Computed values

* Be2Zn2Se3S (Cm): GGA-PBEsol direction-averaged hole mass m_h (harmonic mean) 0.364 m₀, G_H 40.63 GPa, Young's modulus (Voigt–Reuss–Hill average) 103.2 GPa, frequency of the highest optical mode at Γ in the computed cell 529.9 1/cm, mixing enthalpy with respect to Cm BeZnSe2 and Cm BeZnS2 12.88 meV atom⁻¹, Poisson's ratio from the Hill-averaged bulk and shear moduli 0.270
* Li2GaAlSe4 (I-42m): HSE (remark: doubtful) direction-averaged hole mass m_h (harmonic mean) 1.068 m₀
* SrCaNI (P-6m2): r²SCAN direction-averaged hole mass m_h (harmonic mean) 4.796 m₀
* RbHgBiBr6 (P312): PBEsol+D3(BJ) (remark: doubtful) direction-averaged hole mass m_h (harmonic mean) 3.071 m₀
* YInO3 (Pna21): GGA-PBEsol direction-averaged hole mass m_h (harmonic mean) 1.520 m₀, G_H 57.33 GPa, Young's modulus (Voigt–Reuss–Hill average) 152.5 GPa, Poisson's ratio from the Hill-averaged bulk and shear moduli 0.330, longitudinal wave velocity of the polycrystalline aggregate 5.912 km/s
* HfSiC2 (P3m1): OFR2 direction-averaged hole mass m_h (harmonic mean) 0.936 m₀
* K2Li2ThS4 (C2/m): GGA-PBEsol (remark: doubtful) direction-averaged hole mass m_h (harmonic mean) 4.100 m₀
* BaPbHfZrO6 (Cm): MS-B86bl (remark: doubtful) direction-averaged hole mass m_h (harmonic mean) 1.584 m₀
* BiSO (I4/mmm): BEEF-vdW direction-averaged hole mass m_h (harmonic mean) 0.339 m₀
* Rb2CuBi (Cmcm): r2SCAN+SOC direction-averaged hole mass m_h (harmonic mean) 0.933 m₀
* Zr4Rh4As3P (P-43m): GGA-PBEsol direction-averaged hole mass m_h (harmonic mean) 0.371 m₀, G_H 63.08 GPa, Young's modulus (Voigt–Reuss–Hill average) 167.9 GPa, frequency of the highest optical mode at Γ in the computed cell 279.8 1/cm, mixing enthalpy with respect to F-43m ZrRhAs and F-43m ZrRhP 3.228 meV atom⁻¹, Poisson's ratio from the Hill-averaged bulk and shear moduli 0.331
* Mg2VN3 (C2/c): rev-vdW-DF2 direction-averaged hole mass m_h (harmonic mean) 0.487 m₀
* Li2InRhO4 (P2/m): N12 direction-averaged hole mass m_h (harmonic mean) 2.248 m₀
* MgIn2GeN4 (Pm): r²SCAN direction-averaged hole mass m_h (harmonic mean) 0.346 m₀
* NaGeP (P63mc): revTPSS direction-averaged hole mass m_h (harmonic mean) 0.453 m₀
* LiZn2AlSe4 (I-42m): r²SCAN direction-averaged hole mass m_h (harmonic mean) 0.517 m₀
* BaSe3 (Cmcm): r²SCAN direction-averaged hole mass m_h (harmonic mean) 0.413 m₀, G_H 8.53 GPa, Young's modulus (Voigt–Reuss–Hill average) 22.45 GPa, Poisson's ratio from the Hill-averaged bulk and shear moduli 0.315, longitudinal wave velocity of the polycrystalline aggregate 2.641 km/s
* Li2Cd2PAs (R3m): GGA-PBEsol (remark: doubtful: the gap is so narrow that the bands may be inverted) direction-averaged hole mass m_h (harmonic mean) 0.071 m₀
* Be2CuGaTe4 (I-42m): r²SCAN direction-averaged hole mass m_h (harmonic mean) 0.272 m₀
* PoGa2Se4 (I4/m): TASK direction-averaged hole mass m_h (harmonic mean) 0.997 m₀
* LiTlInNbTe4 (I222): GGA-PBEsol direction-averaged hole mass m_h (harmonic mean) 0.501 m₀
* Rb4Au4SeS3 (Imm2): TASK direction-averaged hole mass m_h (harmonic mean) 1.073 m₀
* Ag3SbTe3 (R3c): r²SCAN direction-averaged hole mass m_h (harmonic mean) 0.524 m₀
* YTlPbI6 (P312): r2SCAN+SOC direction-averaged hole mass m_h (harmonic mean) 1.412 m₀